First-principles data

Task: estimate the r2SCAN meta-GGA result for trigonal Ga19Na6N18 [#156].
Answer: density ρ 4.76 g/cm3, ΔE vs. competing phases 44 meV per atom, cohesive energy of the solid 3.92 eV atom⁻¹ and electronic density of states at the Fermi level N(EF) 0.08 per eV per atom

Q: What does r²SCAN+rVV10 give for K2GaAlTe4 [P42/mcm]?
A: The max. Brillouin FOM (n⁷p²/ρv) is 1676 10⁻⁹ m² s/kg, the pressure coefficient of the mean refractive index is 51.67 10⁻³ per GPa, the highest photoelastic stress coefficient is 38.58 per TPa and the highest AO figure of merit for longitudinal acoustic waves is 84.35 10⁻¹⁵ s³/kg.

Task: estimate the r²SCAN+rVV10 result for CrVO4-type titanium(III) orthophosphate [#63].
Answer: ΔHf -2.83 eV atom⁻¹

Q: What does r²SCAN+rVV10 give for orthorhombic Hg4O [#51]?
A: The width of the transparency window above the lowest plasmon is 0.02 eV, the bandwidth of hyperbolic dispersion is 0.25 eV, the C* is 3, the L* colour parameter is 77, the a* is -2 and the b* is -1.

Q: What does r2SCAN meta-GGA give for BaZnSb2 [I4/mmm]?
A: The calculated band gap is 0.00 eV.

Task: estimate the r²SCAN+rVV10 result for orthorhombic In3TeI [#63].
Answer: ΔHf -0.25 eV atom⁻¹

Task: estimate the r²SCAN+D4 result for 2H ε-gallium monoselenide.
Answer: conduction-band density of states effective mass 0.23 m₀, minimum energy separation to the next conduction band for states near the CBM 0.16 eV, minimum directional electron effective mass 0.20 m₀, heaviest principal electron mass 0.26 m₀, vertical energy gap from the conduction band edge to the next band up 0.81 eV and density of states effective mass of holes mdh 0.76 m₀
Experiment gives GaSe (phase not stated) an electron mass of 1.6 m_e (along c, indirect-gap conduction band minimum).

Task: estimate the r²SCAN+rVV10, for the best-conducting or the mean polarisation result for trigonal Pt2CaSrP2 [#164].
Answer: lowest plasmon resonance energy (max-conductivity or avg. polarization) 15.65 eV

Task: estimate the r2SCAN meta-GGA result for orthorhombic MgNa2F4 [#55].
Answer: high-frequency dielectric constant ε∞ 1.86

Q: What does r2SCAN meta-GGA give for orthorhombic Nb2Ba2O7 [#36]?
A: The ΔHf is -3.18 eV atom⁻¹.

Q: What does r2SCAN meta-GGA give for PbGa2Br8 [C2/m]?
A: The conduction-band density of states effective mass is 1.63 m₀, the minimum directional electron effective mass is 0.54 m₀, the heaviest principal electron mass is 3.00 m₀, the vertical energy gap from the conduction band edge to the next band up is 0.55 eV, the density of states effective mass of holes mdh is 8.08 m₀ and the hole effective mass in the lightest direction is 2.13 m₀.

Q: What does r²SCAN+rVV10 give for tetragonal Zn2RaAs2 [#139]?
A: The largest principal effective mass of holes is 0.87 m₀, the separation ΔE between the top valence band and the next lower band at the hole band edge is 0.18 eV, the minimum energy separation to the next conduction band for states near the CBM is 0.93 eV, the minimum VB1–VB2 splitting over states near the VBM is 0.11 eV, the average effective mass of the heavier carrier is 0.34 m₀ and the contrast between the preferred directions of electrons and holes is 37.0.